Simulation summary

r2SCAN+U predicts that V4Ni2O9 [Cc] has a theoretical specific capacity for lithium insertion of 57 mAh/g.

r2SCAN+rVV10 predicts that the neutral Cu vacancy in Cu2AgAsTe4 [I-42m] (Cu-rich regime) has a formation enthalpy of 0.2 eV.